crystal & case & functional & remark & shortest distance across the site, Si-Si (charge state 0) [Å] \\
\hline
regular Si-Si bond near the interface of SiO2 on Si(001) under 1.5% biaxial tension & 1.5 Å from interface 1 into the Si, bonds to 1 O and 3 Si & HSE06 & one site in one model & 2.33 \\